Calculated properties

1. AgLa (space group Pm-3m), using the LaHg cell parameters: DFT-PBE avg. NN distance rNN 3.393 Å, ⟨dNN⟩ (Ag site, 8-fold coordination) 3.393 Å
2. ordered AuGaSe0.5Te1.5 (space group Fmm2), using the In2Ga2SeTe3 cell parameters: DFT-PBE avg. NN distance rNN 2.603 Å, ⟨dNN⟩ (Au site, 10-fold coordination) 3.458 Å
3. HgTe (space group P3221), +2% biaxial strain in the (0001) plane, other dimensions held: DFT-PBE avg. NN distance rNN 2.726 Å, minimum first-shell distance around Hg 2.726 Å, maximum first-shell bond length around mercury 2.726 Å
4. Ge5Si7 (space group Cm), +1% biaxial strain in (001), no Poisson relaxation: DFT-PBEsol avg. NN distance rNN 2.392 Å, minimum first-shell distance around Ge 2.408 Å, maximum first-shell bond length around germanium 2.482 Å
5. Cd2SbI, sheet: DFT-PBE avg. NN distance rNN 2.854 Å, thickness between the outermost atoms 4.194 Å, cell length a 4.812 Å, ⟨dNN⟩ (Sb site, 4-fold coordination) 2.773 Å
6. GeSSe (space group P3m1), +1% uniaxial strain along [1-100], other dimensions held: PBE+D3(BJ) avg. NN distance rNN 2.482 Å, minimum first-shell distance around Ge 2.455 Å, maximum first-shell bond length around germanium 2.546 Å
7. BiMg3 (space group Pm-3m), using the Mg3Sb cell parameters: DFT-r2SCAN avg. NN distance rNN 3.162 Å, ⟨dNN⟩ (Bi site, 12-fold coordination) 3.162 Å
8. Ga3AsSb2 (space group Imm2), +1% uniaxial strain along [010], other dimensions held: DFT-PBE avg. NN distance rNN 2.572 Å, minimum first-shell distance around Ga 2.509 Å, maximum first-shell bond length around gallium 2.705 Å
9. AlGaN2 (space group R-3m), on the lattice of ScGaN2: DFT-PBEsol avg. NN distance rNN 2.160 Å, ⟨dNN⟩ (Al site, 6-fold coordination) 2.145 Å
10. GaSe (gallium selenide), ultrathin sheet: DFT-PBE avg. NN distance rNN 2.489 Å, thickness between the outermost atoms 4.837 Å, cell length a 3.820 Å, ⟨dNN⟩ (Se site, 3-fold coordination) 2.501 Å
11. Co2PtSnO4 (space group C2/m), +1.6% biaxial strain in (001), no Poisson relaxation: DFT-PBEsol avg. NN distance rNN 1.961 Å, minimum first-shell distance around Co 1.881 Å, maximum first-shell bond length around cobalt 1.936 Å
12. SC16 gallium arsenide, +3% biaxial strain in (111), no Poisson relaxation: DFT (LDA) avg. NN distance rNN 2.436 Å, minimum first-shell distance around As 2.428 Å, maximum first-shell bond length around arsenic 2.551 Å